Calculations on GaBAl2N4 in Pm with GGA-PBEsol (remark: doubtful: the cell and its end members may not have kept one structure) yield an energy of mixing from GaAlN2 and BAlN2 in the Pmn21 structure of 61.99 meV/atom. Calculations on the (1 1 0) face of cubic PtMg2Li in #225 (t_film = 11.3 Å) with GGA-PBEsol yield a surface energy of 1.10 J/m². Calculations on the (0 1 0) face of orthorhombic Pd3Rb2Se4 in #70 (t_film = 5.7 Å) with r2SCAN meta-GGA yield a mean distance to the nearest neighbour of 2.588 Å, a distance between the film's outermost nuclei of 4.949 Å and a shortest distance between two atoms of 2.359 Å. With GGA-PBE, we obtain for the (010) surface of InSb in Pmmn (15.0 Å film) a work function of 4.32 eV. Experiment gives InSb (zinc blende, F-43m) a work function of 4.77 eV.